First-principles data

Task: estimate the anisotropic Eliashberg theory in PBEsol, with spin-orbit coupling result for LiBi (P4/mmm).
Answer: anisotropic Migdal–Eliashberg critical temperature T$_{c}$ with spin–orbit coupling (SOC) 1.4 K